When monoclinic Cs2Na3LiBiAs in No. 6 is calculated with PBEsol+D3 (remark: doubtful: the gap is so narrow that the bands may be inverted), the directionally averaged hole effective mass (harmonic mean) is 0.143 m₀.
We ran HSE12s+SOC on tetragonal LaCoAl5 in No. 123 and found that its D(E) averaged from about 0.2 eV below to about 0.2 eV above E_F is 0.227 states/eV per atom.